crystal; case; method; remark; initial-state O 1s core-level shift (CLS) from the mean O binding energy in the defect-free film [eV]; initial-state contribution to the O 1s binding energy shift, referenced to the same atom with no defect present [eV]
amorphous InGaZnO4; "O atom (bonded to 1 In, 1 Ga and 2 Zn; 3.18 Å from the defect) at an O vacancy (charge 0; the missing O was bonded to 1 Ga and 2 Zn; nearest metals Ga at 1.5 Å, Zn at 1.5 Å, Zn at 2.2 Å, Ga at 3.2 Å and Ga at 3.6 Å)"; r²SCAN; "not checked against measurements; a learned potential made the glass; with the core hole its sign may differ"; -0.01; 0.21